{"formula": "free-standing (101) slab of tetragonal (P42/nmc) Hf0.5Zr0.5O2 with 5 cation layers", "case": "indices in the a, b, c = 3.6, 3.6, 5.2 Å setting, Hf/Zr alternating plane by plane, after adsorption of 1 HCl per side per 45 Å² cell", "xc": "r²SCAN on r²SCAN+rVV10 geometries", "remark": "not checked against measurements; the bare film is only metastable", "energy change from the bare film (per HCl taken up, negative if favorable) [eV]": -2.015}
{"formula": "freestanding HfO2 membrane with (011) faces and 8 cation layers, derived from the polar oIII polymorph (Pca2_1)", "case": "polar axis [001], H2O-covered surfaces (4 H2O/37 Å² each)", "xc": "r²SCAN on r²SCAN+rVV10 geometries", "remark": "the same calculation in r2SCAN+rVV10 missed its lab check; includes the effect of the field from its faces' net charge; the bare film is only metastable", "energy change from the bare film (per H2O taken up, negative if favorable) [eV]": -1.279}